Computed values

When an O atom (of a hydroxyl; neighbours Zn at 1.86 Å (which has 3 O), Zn at 1.96 Å (5 O); H at 0.983 Å; 0.98 Å from the defect) at interstitial H (charge +1; as a hydroxyl; nearest metals Zn at 2.3 Å, Zn at 2.4 Å, Ga at 2.5 Å, Ga at 2.8 Å and In at 3.2 Å) in amorphous InGaZnO4 generated with a cooling rate of 270 K/ps is calculated with r2SCAN with a full core hole (remark: such values missed their lab check; a learned potential made the glass), the shift of the onset of the O K-edge absorption (relative to the same atom without the defect) is 1.49 eV and the shift of the centroid of the O K-edge absorption (relative to the same atom without the defect) is 0.32 eV. When an O atom (of a hydroxyl; neighbours In at 2.18 Å (which has 5 O), In at 2.20 Å (6 O), In at 2.25 Å (5 O); H at 0.972 Å; 0.97 Å from the defect) at interstitial H (charge +1; as a hydroxyl; nearest metals In at 2.6 Å, In at 2.6 Å, In at 2.7 Å, In at 3.1 Å and In at 3.3 Å) in amorphous In2O3 is calculated with r2SCAN with half a core hole (remark: such values missed their lab check; a learned potential made the glass), the shift of the onset of the O K-edge absorption (relative to the same atom without the defect) is 2.65 eV and the shift of the centroid of the O K-edge absorption (relative to the same atom without the defect) is 1.51 eV.